compound & system & method & result \\
\hline
gaseous AuCl(NCMe) & NCMe: acetonitrile & PBE0-D3(BJ) & Au-Cl distance (centre to ligand) 2.217 Å; Au-N distance (centre to ligand) 1.959 Å; intrinsic atomic orbital charge on the central Au 0.45 e; Bader charge on the central Au 0.41 e \\
gaseous AuCl & - & PBE0-D3(BJ) & Au-Cl distance (centre to ligand) 2.212 Å; intrinsic atomic orbital charge on the central Au 0.42 e; Bader charge on the central Au 0.36 e \\